Calculated properties

formula, space group, theory, magnetic moment [μB/atom]
LaO5RuSi, C2/c, r²SCAN+rVV10, 0.00
TiO(NO3)2, Cmc21, r²SCAN+rVV10, 0.00